DFT results

Within HSE06, a (101)-oriented CeCoGeH surface (P4/nmm) (10.4 Å film) is found to have a conduction band minimum below the vacuum level of 3.85 eV.

a (110)-oriented NaLi2Sb surface (Fm-3m) (16.7 Å film) was studied in PBEsol, where its conduction band minimum below the vacuum level equals 2.93 eV.